DFT results

| Crystal | Case | Theory | Remark | ΔEr (each adsorbed species calculated separately) [eV] |
|---|---|---|---|---|
| HCOOH(ads) → HCOO(ads) + H(ads) on Mo(110) at a CH2CHCH2 precoverage of 2.7 nm⁻² | surface cell area 1.12 nm² | optB88-vdW//rev-vdW-DF2 | not checked against measurements | -1.40 |